First-principles data

r2SCAN+rVV10 run on RbScGeBr6 [P312] finished: energy spacing of the two uppermost valence bands = 0.93 eV
r²SCAN run on Y(CO3)F [P-62m] finished: energy spacing of the two uppermost valence bands = 0.00 eV
r²SCAN run on LiBaLaTeO6 [No. 216] finished: energy spacing of the two uppermost valence bands = 0.00 eV
r²SCAN run on Cs2SeF6 [P-3m1] finished: energy spacing of the two uppermost valence bands = 2.15 eV